crystal & space group & method & result \\
\hline
La2Cu4Ga3Si & P-4m2 & r2SCAN & compression modulus 97 GPa \\
Nb2SiSe4 & #14 & r2SCAN+rVV10 & electron band mass 0.56 m0 \\